cesium nitrite (CsNO2) [P3_121], (11-20)-oriented surface by r2SCAN meta-GGA => E_surf 0.17 J/m2
Sr7Bi2Sn23O32 [P1] by HSE06 hybrid DFT => computed electronic band gap 0.94 eV